First-principles data

DFT-r2SCAN predicts that K2LiYI6 (R3) has a hole effective mass mh* harmonically averaged over directions of 0.826 m_0.
DFT-PBEsol predicts that KScC2O6 (R-3) (remark: doubtful) has a hole effective mass mh* harmonically averaged over directions of 3.018 m_0.
DFT-r2SCAN predicts that Rb2PN5 (Fmmm) (remark: doubtful) has a hole effective mass mh* harmonically averaged over directions of 8.928 m_0.
DFT (LDA) predicts that Ag2ScGaSSe3 (P1) has a hole effective mass mh* harmonically averaged over directions of 0.774 m_0.
DFT-r2SCAN predicts that BaPb2SnTe4 (P4/mmm) has a hole effective mass mh* harmonically averaged over directions of 0.232 m_0.
r²SCAN+D3(BJ) gives Cu2TeI3Br3 (P1) (remark: doubtful) a hole effective mass mh* harmonically averaged over directions of 0.854 m_0.
PBEsol+U predicts that Cu2NiZrO4 (P2/m) (remark: doubtful) has a hole effective mass mh* harmonically averaged over directions of 2.103 m_0.
r²SCAN+D4 predicts that ordered BeZnSe0.5Te1.5 (Cm) has a hole effective mass mh* harmonically averaged over directions of 0.293 m_0.
MS0 predicts that Na3LiSn2O6 (P1) (remark: doubtful) has a hole effective mass mh* harmonically averaged over directions of 2.752 m_0.
TASK gives SnAs4Se7 (P-3m1) a hole effective mass mh* harmonically averaged over directions of 0.370 m_0.
HSEsol gives BaMgC2O6 (R-3) (remark: doubtful) a hole effective mass mh* harmonically averaged over directions of 2.026 m_0.
DFT-r2SCAN predicts that BiSbIn2S6 (Pm) has a hole effective mass mh* harmonically averaged over directions of 0.894 m_0 and an ω_max(Γ) of the simulation cell of 302.2 1/cm.
DFT (LDA) gives Pb2TeI2 (R-3m) a hole effective mass mh* harmonically averaged over directions of 0.303 m_0.
DFT-r2SCAN predicts that ordered CuGa0.5Al0.5Se2 (I-42m) has a hole effective mass mh* harmonically averaged over directions of 0.297 m_0.
DFT-r2SCAN predicts that BaCu2GeS3Se (P1) has a hole effective mass mh* harmonically averaged over directions of 0.859 m_0.
rev-vdW-DF2 predicts that Se2PtS6 (C2/m) (remark: doubtful) has a hole effective mass mh* harmonically averaged over directions of 0.949 m_0.
AM05 predicts that In3AsS3 (Cm) (remark: doubtful: the gap is so narrow that the bands may be inverted) has a hole effective mass mh* harmonically averaged over directions of 0.760 m_0.
DFT-PBEsol gives IrGaS (Pmn21) a hole effective mass mh* harmonically averaged over directions of 0.305 m_0, a shear modulus (VRH average) of 90.15 GPa, a modulus of elasticity (Hill average) of 225.9 GPa, a ν (Hill average) of 0.253 and a speed of sound (longitudinal, polycrystalline) of 5.171 km s⁻¹.
TASK predicts that Pb3ZnS3Te (R3m) has a hole effective mass mh* harmonically averaged over directions of 0.561 m_0.
DFT (LDA) gives CdSiF6 (R-3) a hole effective mass mh* harmonically averaged over directions of 2.609 m_0.
DFT (LDA) predicts that KNa4CuO2Se (P4/mmm) has a hole effective mass mh* harmonically averaged over directions of 1.043 m_0.
DFT-r2SCAN predicts that MgHg2Se3 (Cmc21) has a hole effective mass mh* harmonically averaged over directions of 0.229 m_0.
LAK gives CaSiO2S (P4mm) (remark: doubtful) a hole effective mass mh* harmonically averaged over directions of 1.198 m_0.
EV93 predicts that CuMg2AlTe4 (I-42m) has a hole effective mass mh* harmonically averaged over directions of 0.621 m_0.
DFT-PBEsol gives Al7P2As5 (R3m) a hole effective mass mh* harmonically averaged over directions of 0.284 m_0, a shear modulus (VRH average) of 41.26 GPa, a modulus of elasticity (Hill average) of 104.8 GPa, a stiffness matrix element C11 of 139.2 GPa and a stiffness matrix element C12 of 48.94 GPa.
DFT-r2SCAN gives ordered InP0.75Sb0.25 (Pmm2) (remark: doubtful: the gap is so narrow that the bands may be inverted) a hole effective mass mh* harmonically averaged over directions of 0.092 m_0.
PBEsol+D3(BJ) predicts that Zn2Sb2O7 (C2/m) has a hole effective mass mh* harmonically averaged over directions of 2.653 m_0.
TASK gives Ga2Al5As2Sb5 (R3m) a hole effective mass mh* harmonically averaged over directions of 0.202 m_0.
TASK gives ordered Hg0.8Zn0.2S0.8Se0.2 (R3m) a hole effective mass mh* harmonically averaged over directions of 0.188 m_0.
TASK gives In2Te5 (I4/m) a hole effective mass mh* harmonically averaged over directions of 0.568 m_0.
DFT-r2SCAN gives CaMg5As4 (P-3m1) a hole effective mass mh* harmonically averaged over directions of 0.269 m_0, a shear modulus (VRH average) of 31.97 GPa, a modulus of elasticity (Hill average) of 80.87 GPa, a stiffness matrix element C11 of 109.2 GPa and a stiffness matrix element C12 of 45.98 GPa.
DFT-r2SCAN predicts that Rb2AuH5 (I4mm) (remark: doubtful) has a hole effective mass mh* harmonically averaged over directions of 2.499 m_0.